First-principles data

With r2SCAN on HSE06 geometries, we obtain for the (Nb(Zr) + F(i)) complex in m-zirconium(IV) oxide (charge -1, spin 1/2, about C1 symmetry, nucleus: O with 3 Zr at 2.16 to 2.26 Å and 1 Nb at 2.19 Å, 2.19 Å from the atom with the most spin) an eQV_zz/h at the ¹⁷O nucleus of -0.81 MHz and a N↑ − N↓ in the atom's Voronoi cell of 0.035 electrons.
With DD-PBE0 on HSE06 geometries, we obtain for the Tc(Al) defect in corundum (aluminum(III) oxide) (charge +2, spin 1, about C1 symmetry, nucleus: O with 1 Tc at 1.87 Å and 3 Al at 1.91 to 2.11 Å, 1.87 Å from the atom with the most spin) (remark: the sign means little, as η is near 1) an eQV_zz/h at the ¹⁷O nucleus of 3.25 MHz.
Calculations on In on Hf's site next to Lu on Hf's site in monoclinic HfO2 in P21/c (charge -1, spin 1/2, about C1 symmetry, nucleus: O with 2 Hf at 2.01 to 2.13 Å and 1 In at 2.11 Å, 2.85 Å from the atom with the most spin) with r2SCAN on HSE06 geometries (remark: this charge is never the stable one) yield an eQV_zz/h at the ¹⁷O nucleus of -2.08 MHz and a N↑ − N↓ in the atom's Voronoi cell of 0.046 electrons.